First-principles data

Sc$_2$GaBi intermetallic (Cmcm) | r2SCAN | volume: 23.6 Å³/atom
Eu2Co(BO3)2 (C2/m) | r2SCAN+U | nearest neighbours (B–O): 1.37 Å | nearest neighbours (Co–O): 2.11 Å | nearest neighbours (Eu–O): 2.55 Å
hafnium manganese aluminum carbide (Hf$_2$Mn$_4$Al$_3$C$_3$) (C2/c) | r2SCAN | electrons per atom (filled shells, Hf 5d): 3.0 | band centre from the Fermi level (filled shells, Hf 5d): -3.17 eV | electrons per atom (filled shells, Mn 3d): 5.7 | band centre from the Fermi level (filled shells, Mn 3d): -2.61 eV | electrons per atom (filled shells, Al 3p): 2.5 | band centre from the Fermi level (filled shells, Al 3p): -3.73 eV
Y2PdZn3Al4 (P-4m2) | r2SCAN | unscreened plasma energy of free electrons: 5.09 eV | lowest plasmon: 13.94 eV | plasmonic quality −ε1/ε2 at 633 nm: 0.01 | sunlight absorbed by an opaque piece: 40 % | daylight through a 10 nm film: 24 % | width of hyperbolic range: 0.00 eV
Ag$_2$Ga$_2$STe$_3$ (C2) | r2SCAN+rVV10 | electron mass (at 7° from a): 0.10 m_e | electron mass (at 7° from the normal to the ab plane): 0.13 m_e | electron mass (along b): 0.13 m_e
C$_{10}$H$_{10}$O$_4$ (P$\bar{1}$) | r2SCAN+rVV10 | electron mass (at 2° from b): 1.5 m_e | electron mass (at 17° from [1−11]): 43 m_e
Ta$_3$Pt$_5$ intermetallic (P4/mmm) | r2SCAN | interband ε2 (0.5 eV): 54 | interband ε2 (0.75 eV): 29 | interband ε2 (1 eV): 16 | interband ε2 (1.25 eV): 14 | interband ε2 (1.5 eV): 13 | interband ε2 (2 eV): 14
EuZnCl4 (I41/a) | r2SCAN+rVV10 | electron mass (in the ab plane): 0.43 m_e | electron mass (along c): 0.61 m_e
C$_{20}$H$_{18}$Br$_4$Cl$_2$I$_2$N$_2$O$_2$ (P$\bar{1}$) | r2SCAN+rVV10 | hole mass (at 9° from [110]): 7.9 m_e | hole mass (at 14° from [101]): 10 m_e | hole mass (at 19° from [1−1−1]): 30 m_e
BiSbSc$_4$Se$_2$ (P2/m) | r2SCAN | absorption of a small sphere in water (400 to 700 nm): 15 μm²/μm³ | absorption of a small sphere in water (700 to 1350 nm): 10 μm²/μm³
Ba$_3$Cu$_2$O$_5$S$_2$Sc$_2$ (I4/mmm) | r2SCAN | shear modulus: 49.8 GPa | Young's modulus: 127 GPa | Poisson ratio: 0.27 | density: 5.51 g/cm³ | hydrostatic bulk modulus: 88.8 GPa | universal anisotropy index: 0.50
defect chalcopyrite CdGa$_2$Te$_4$ | r2SCAN+rVV10 | bulk over shear modulus: 1.81 | longitudinal sound speed: 3.19 km/s | transverse sound speed: 1.80 km/s | mean sound speed: 2.00 km/s | Debye temperature: 188 K | minimum lattice thermal conductivity: 0.38 W/(m K)